Simulation summary

With DFT-PBEsol, we obtain for the (100) ordered CdS<sub>0.8</sub>Te<sub>0.2</sub> surface in I-4m2 (4.2-Å-thick slab) a CBM depth below vacuum of 3.82 eV.

With DFT-r2SCAN, we obtain for BeNaP in P4/nmm a hole effective mass m<sub>h</sub>* harmonically averaged over directions of 0.385 mₑ.

With DFT-PBEsol, we obtain for Fe<sub>Ru</sub> in CuO<sub>4</sub>Ru in Pnc2 (site fraction 1/4) a near-Fermi-level density of states (DOS, window half-width ≈ 0.4 eV) of 0.614 states/eV per atom, an electron spin polarization in an energy window around E<sub>F</sub> of 3.90 %, a net spin magnetic moment per cell of 1.433 μB and a largest local magnetic moment (spin contribution) of 1.627 μB.

With DFT-PBEsol, we obtain for P substituting for O (site 1 of 4) in PbB4O7 in Pmn21 (1 in 28) an energy of substitution of 7.21 eV.

Calculations on Zn<sub>Ge</sub> in ordered V<sub>3</sub>Sn<sub>0.5</sub>Ge<sub>0.5</sub> in Pm-3 (site fraction 1/4) with DFT-HSE06 yield an energy of substitution of 2.21 eV.

With PBEsol+DMFT, we obtain for V<sub>F</sub><sup>×</sup> (4-fold site) in F<sub>6</sub>KMnRb<sub>2</sub> in I4/m (supercell size: 30 atoms) a max. long-lived d moment (PM state) of 4.889 μB and a max. instantaneous d moment of 4.900 μB.

Calculations on AlNbO<sub>6</sub>Sr<sub>2</sub> in I4/m with DFT-PBEsol yield a unit-cell parameter a of 5.486 Å and a length of lattice vector c of 7.774 Å.

With DFT-PBEsol, we obtain for Ca<sub>6</sub>O<sub>4</sub>S<sub>4</sub>V in I4/mmm a formation enthalpy of -2.17 eV/atom.

Calculations on C<sub>6</sub>Nb<sub>5</sub>Ti in C2/m with DFT-PBEsol yield a near-Fermi-level density of states (DOS, window half-width ≈ 0.4 eV) of 0.335 states/eV per atom.

Calculations on the (010) C<sub>2</sub>NY<sub>6</sub> surface in C2/m (7.1-Å-thick slab) with PET-MAD-S 1.6 (machine-learned potential) yield a surface formation energy of 1.31 J/m^2.

With AM05, we obtain for Ru<sub>Al</sub><sup>×</sup> in Al<sub>2</sub>Hf<sub>6</sub>Ru in P-62m (supercell size: 27 atoms) a near-Fermi-level density of states (DOS, window half-width ≈ 0.4 eV) of 0.998 states/eV per atom.

With DFT (LDA), we obtain for V<sub>Ni</sub><sup>×</sup> (site 3 of 3) in As<sub>3</sub>Ni<sub>4</sub>Y<sub>2</sub>Zn in P-4m2 (supercell size: 30 atoms) a near-Fermi-level density of states (DOS, window half-width ≈ 0.4 eV) of 0.601 states/eV per atom.

With DFT-PBEsol, we obtain for the (110) surface of NbMnCoGa in F-43m (10.4 Å film) a mean nearest-neighbour (NN) spacing of 2.482 Å, a vertical distance between the film's topmost and bottommost nuclei of 8.527 Å and a closest atom–atom distance of 2.413 Å.

Calculations on Cd substituting for Cu in Rb2NaCuF6 in Fm-3m (1 in 4) with DFT-PBEsol (remark: doubtful: the moment doesn't fit the electron count, so bands are partly filled on this k-mesh) yield a net spin magnetic moment per cell of 5.761 μB and a largest local magnetic moment (spin contribution) of 0.999 μB.

Calculations on the (100) AuPtRhTi surface in I-4m2 (9.9-Å-thick slab) with DFT-r2SCAN yield a near-Fermi-level density of states (DOS, window half-width ≈ 0.2 eV) of 0.644 states/eV per atom.

Calculations on CoFe<sub>2</sub>Ni<sub>5</sub> in Cmmm with mTASK yield a near-Fermi-level density of states (DOS, window half-width ≈ 0.4 eV) of 0.487 states/eV per atom, an electron spin polarization in an energy window around E<sub>F</sub> of -50.52 % and a largest local magnetic moment (spin contribution) of 3.263 μB.